Calculated properties

Task: estimate the hybrid DFT (HSE06) result for AgAl$_2$O$_3$Br (Cm, No. 8).
Answer: average electron effective mass 0.36 m_0

Q: What does DFT (r2SCAN) give for CsKNaSb (P-3m1)?
A: The average electron effective mass is 0.18 m_0.